- TlIn₄I₅ [Immm]: DFT (PBEsol) shear modulus (VRH average) 7.29 GPa, Young's modulus (Voigt–Reuss–Hill average) 19.26 GPa, isotropic Poisson ratio (VRH) 0.322, vL (polycrystal) 2.257 km/s, polycrystalline shear wave velocity 1.158 km/s, Debye characteristic temperature from elastic data 113.2 K
- chalcopyrite zinc silicon diarsenide: DFT (PBEsol) formation energy -0.2 eV per atom [measured: formation enthalpy = -92.9 kJ/mol]
- Na₂TiCrS₄ [P2/m]: DFT (PBEsol) (remark: doubtful) DOS within ~0.2 eV of EF 0.370 states/eV per atom, electron spin polarization in an energy window around EF -67.46 %, shear modulus (VRH average) 38.74 GPa, Young's modulus (Voigt–Reuss–Hill average) 96.19 GPa, maximum atom-resolved spin moment 2.536 Bohr magnetons, isotropic Poisson ratio (VRH) 0.241
- MnCoSi₄ [P4/mmm], in the MnOsSi₄ lattice: hybrid DFT (HSE06) DOS within ~0.2 eV of EF 0.351 states/eV per atom
- Lu₂ZnTiO₆ [R-3]: SevenNet-0 (machine-learned potential) (remark: without LO-TO splitting) highest phonon wavenumber at q = 0 (without LO–TO splitting) 679 cm-1
- HfNbRu2N4 [P3m1]: r²SCAN+rVV10 average volume per atom 12 Å3/atom
- Sr₂CdS₃ [Immm]: r²SCAN0 theoretical energy band gap 4.1 eV
- RbBaAgVSe₄ [I-4]: DFT (PBEsol) magnetization M 0.1 μB/atom
- MgMn₂O₃ [Immm], in the MgCu₂O₃ lattice: TM DOS within ~0.4 eV of EF 0.276 states/eV per atom, electron spin polarization in an energy window around EF -0.88 %, maximum atom-resolved spin moment 4.232 Bohr magnetons
- Li2SbTe [Amm2]: LDA+SOC DOS within ~0.2 eV of EF 0.257 states/eV per atom, Fermi velocity averaged over the Fermi surface 10.63 10⁵ m/s
- Y₃SnAs₄ [Pm-3m]: DFT (PBEsol) B0 78 GPa
- Sn3GeO8 [P-4m2], at 2.5 GPa: DFT (PBEsol) (remark: without LO-TO splitting) highest phonon wavenumber at q = 0 (without LO–TO splitting) 780 cm-1
- SrLaAu₂Sb₂ [P-3m1]: OFR2 DOS within ~0.2 eV of EF 0.372 states/eV per atom
- PbZn₄Se₂Te₃ [R3m]: hybrid DFT (HSE06) theoretical energy band gap 1.1 eV
- BeHF [I2₁2₁2₁], (100)-plane biaxial strain: -1%: DFT (PBEsol) theoretical Eg (direct) 6.209 eV
- Ge₂Nb₄GaSiSb₄ [I-42m]: revTPSS DOS within ~0.4 eV of EF 0.270 states/eV per atom